Simulation summary

mTASK gives orthorhombic Al2S2Se (Immm) a calculated minimum direct band gap of 2.942 eV.
HISS predicts that CdPb3Se3Te (R3m) has a calculated bandgap of 1.76 eV.
EAM (force field) gives MgPdAu6 (I4/mmm) a lowest zone-center optical phonon frequency (negative if imaginary) of 56.79 cm^-1.
PBEsol predicts that tetragonal YCoIrGe2 (I-4m2) has a DOS within ~0.2 eV of E_F of 0.459 states/eV per atom, an arithmetic mean of the Voigt and Reuss shear moduli of 79.08 GPa, a Hill-averaged Young's modulus of 202.6 GPa, a C11 of 239.2 GPa, a C12 of 112.9 GPa and a C13 of 106.8 GPa.
LDA gives half-Heusler LiCaP (F-43m) a Poisson's ratio (Voigt–Reuss–Hill average) of 0.306, a speed of sound (longitudinal, polycrystalline) of 6.137 km/s, an isotropic aggregate V_S of 3.247 km/s and a θ_D from the mean sound velocity of 388.8 K.
optB88-vdW predicts that orthorhombic YCoIn2 (Cmcm) has a calculated bandgap of 0.00 eV.
r2SCAN+rVV10 gives monoclinic SrGe2BrCl5 (Cm) a density of 3.305 g cm⁻³, a mean distance to the closest neighbouring atom of 2.656 Å, a lattice parameter a of 16.76 Å, a b lattice parameter of 4.098 Å, a c-axis length of 7.170 Å and a ∠(a, c) of the conventional cell of 90.45 deg.
r2SCAN+SOC predicts that ZrTi2Ru (P4mm) has a DOS within ~0.2 eV of E_F of 1.200 states/eV per atom and a ⟨v_F⟩ of 2.820 10⁵ m/s.
HSE06 gives cubic Na3YO3 (Pm-3m) a calculated minimum direct band gap of 3.187 eV and a direction-averaged hole mass m_h (harmonic mean) of 0.761 m0.
HSE06+BSE predicts that N (P42/mnm) (at 1 GPa) has a ground-state direct-exciton binding energy of 5.317 eV, a first bright exciton energy E_X of 7.603 eV and a n_BSE(589 nm) of 1.445. Experimentally, N2 (solid) at ambient pressure has a refractive index of 1.22 (at 488 nm, 60 K).
PET-OMAD-S (machine-learned potential) gives trigonal BaScAu2Ga2 (P-3m1) a cell volume per atom of 22.5 Å3/atom.
rev-vdW-DF2 predicts that rhombohedral In5N4P (R3m) (uniaxial [0001] strain of -2.25%, laterally clamped) has a DOS within ~0.2 eV of E_F of 0.066 states/eV per atom.